DFT results

A Ga atom (bonded to 4 O; 3.34 Å from the defect) at an O vacancy (charge +2; the missing O was bonded to 1 In and 2 Ga; nearest metals Ga at 2.2 Å, In at 2.3 Å, Ga at 2.7 Å, Ga at 2.9 Å and Ga at 3.3 Å) in amorphous indium-gallium oxide (1:5 In:Ga) was studied in r2SCAN (remark: not checked against measurements; a learned potential made the glass; without the cell's charged background, about 0.2 eV higher per unit of positive charge; with the core hole its sign may differ), where its initial-state Ga 1s core-level binding energy shift relative to the Ga average in the defect-free film equals 0.30 eV and its Ga 1s binding energy shift in the initial-state approximation, relative to the same atom without the defect equals 0.16 eV.
A Ga atom (bonded to 5 O; to 4 O without the defect; 2.50 Å from the defect) at interstitial H (charge +1; as a hydroxyl; nearest metals Ga at 2.3 Å, Ga at 2.5 Å, Ga at 2.5 Å, Ga at 2.9 Å and Zn at 3.0 Å) in amorphous InGaZnO_x (In/Ga/Zn molar ratio 2/3/1) was studied in r2SCAN (remark: not checked against measurements; a learned potential made the glass; includes a lasting rearrangement of the glass; without the cell's charged background, about 0.2 eV higher per unit of positive charge; with the core hole its sign may differ), where its initial-state Ga 1s core-level binding energy shift relative to the Ga average in the defect-free film equals 0.51 eV and its Ga 1s binding energy shift in the initial-state approximation, relative to the same atom without the defect equals 0.14 eV.
Within r2SCAN, a Ga atom (bonded to 4 O; 3.51 Å from the defect) at interstitial H (charge -1; as H on metal; nearest metals Ga at 1.5 Å, Ga at 2.7 Å, Ga at 2.8 Å, Ga at 3.2 Å and Zn at 3.4 Å) in amorphous gallium-zinc oxide (5:1 Ga:Zn) (remark: not checked against measurements; a learned potential made the glass; usually not the lowest form at this charge; without the cell's charged background, about 0.2 eV higher per unit of positive charge; with the core hole its sign may differ) is found to have an initial-state Ga 1s core-level binding energy shift relative to the Ga average in the defect-free film of 0.27 eV and a Ga 1s binding energy shift in the initial-state approximation, relative to the same atom without the defect of -0.11 eV.
Within r2SCAN, a Ga atom (bonded to 5 O; 3.97 Å from the defect) at an O vacancy holding two H (charge +2; as one H on metal and a hydroxyl; the missing O was bonded to 3 Ga; nearest metals Ga at 1.8 Å, Ga at 1.8 Å, Ga at 2.3 Å, Ga at 2.9 Å and Ga at 3.3 Å) in Ga2O3 in the amorphous state (remark: not checked against measurements; a learned potential made the glass; without the cell's charged background, about 0.2 eV higher per unit of positive charge; with the core hole its sign may differ) is found to have an initial-state Ga 1s core-level binding energy shift relative to the Ga average in the defect-free film of 0.15 eV and a Ga 1s binding energy shift in the initial-state approximation, relative to the same atom without the defect of 0.23 eV.
Within r2SCAN, a Ga atom (bonded to 5 O; 3.03 Å from the defect) at interstitial H (charge -1; as a hydroxyl; nearest metals Ga at 2.5 Å, Ga at 2.5 Å, Ga at 2.6 Å, Ga at 3.0 Å and Ga at 3.1 Å) in amorphous gallium-zinc oxide (2:1 Ga:Zn) (remark: not checked against measurements; a learned potential made the glass; metals trap two of the electrons; includes a lasting rearrangement of the glass; without the cell's charged background, about 0.2 eV higher per unit of positive charge; with the core hole its sign may differ) is found to have an initial-state Ga 1s core-level binding energy shift relative to the Ga average in the defect-free film of 0.05 eV and a Ga 1s binding energy shift in the initial-state approximation, relative to the same atom without the defect of -0.09 eV.
Within r2SCAN, a Ga atom (bonded to 5 O; 3.19 Å from the defect) at an O vacancy holding one H (charge -1; as H on metal; the missing O was bonded to 1 In, 1 Ga and 1 Zn; nearest metals Zn at 2.2 Å, Ga at 2.2 Å, In at 2.5 Å, Ga at 2.8 Å and Zn at 3.1 Å) in amorphous InGaZnO_x (In/Ga/Zn molar ratio 1/4/1) (remark: not checked against measurements; a learned potential made the glass; it may ionize in a larger cell; metals trap two of the electrons, and in HSE06 such forms are almost never as stable as charge +1; without the cell's charged background, about 0.2 eV higher per unit of positive charge; with the core hole its sign may differ) is found to have an initial-state Ga 1s core-level binding energy shift relative to the Ga average in the defect-free film of -0.10 eV and a Ga 1s binding energy shift in the initial-state approximation, relative to the same atom without the defect of -0.02 eV.
A Ga atom (bonded to 4 O; 3.90 Å from the defect) at interstitial H (charge +1; as a hydroxyl; nearest metals Ga at 2.5 Å, Ga at 2.6 Å, Ga at 2.8 Å, Ga at 2.9 Å and In at 3.1 Å) in amorphous indium-gallium oxide (1:2 In:Ga) was studied in r2SCAN (remark: not checked against measurements; a learned potential made the glass; includes a lasting rearrangement of the glass; without the cell's charged background, about 0.2 eV higher per unit of positive charge; with the core hole its sign may differ), where its initial-state Ga 1s core-level binding energy shift relative to the Ga average in the defect-free film equals 0.00 eV and its Ga 1s binding energy shift in the initial-state approximation, relative to the same atom without the defect equals -0.14 eV.
Within r2SCAN, a Ga atom (bonded to 4 O; 2.57 Å from the defect) at an O vacancy holding one H (charge +1; as H on metal; the missing O was bonded to 1 In and 2 Ga; nearest metals Ga at 1.6 Å, Ga at 2.8 Å, In at 2.8 Å, In at 2.9 Å and Zn at 3.2 Å) in amorphous InGaZnO_x (In/Ga/Zn molar ratio 1/2/1) (remark: not checked against measurements; a learned potential made the glass; without the cell's charged background, about 0.2 eV higher per unit of positive charge; with the core hole its sign may differ) is found to have an initial-state Ga 1s core-level binding energy shift relative to the Ga average in the defect-free film of 0.29 eV and a Ga 1s binding energy shift in the initial-state approximation, relative to the same atom without the defect of 0.37 eV.
A Ga atom (bonded to 4 O; to 5 O without the defect; 3.58 Å from the defect) at an O vacancy holding one H (charge +1; as H on metal; the missing O was bonded to 1 Ga and 3 Zn; nearest metals Zn at 1.7 Å, Zn at 2.0 Å, Ga at 2.1 Å, Zn at 2.9 Å and Ga at 3.4 Å) in amorphous gallium-zinc oxide (1:1 Ga:Zn) was studied in r2SCAN (remark: not checked against measurements; a learned potential made the glass; without the cell's charged background, about 0.2 eV higher per unit of positive charge; with the core hole its sign may differ), where its initial-state Ga 1s core-level binding energy shift relative to the Ga average in the defect-free film equals 0.23 eV and its Ga 1s binding energy shift in the initial-state approximation, relative to the same atom without the defect equals 0.14 eV.